According to HSE06 on r²SCAN geometries, GaAlAs2 (P-4m2) with Zn on 12.5% of the Al sites (1.4×10²¹ cm⁻³) (ordered alloy, periodic array of neutral dopants, at the undoped r2SCAN lattice, no spin-orbit coupling) (remark: not checked against measurements) has an energy separation of the Γ valley from the lowest conduction band minimum in the undoped crystal of 0.049 eV, a Γ-valley energy relative to the conduction band edge (doped minus undoped) of -0.017 eV, an undoped-host energy of the Γ–M conduction valley 0.94 of the way from Γ toward M, measured from the CBM of 0.254 eV and a change on doping in the energy of the conduction valley at 0.94 of the way from Γ to M relative to the band edge of 0.041 eV.